DFT results

rev-vdW-DF2 gives CH2 adsorbed on Ru(0001) precovered with 1.3 cod per nm² (1.59 nm² cell, cod: 1,5-cyclooctadiene) a Bader charge on the adsorbate (net) of -0.49 e, a ΔΦ (after minus before adsorption) of -0.09 eV and an upper end of the adsorbate's harmonic vibrational spectrum of 2940 cm^-1.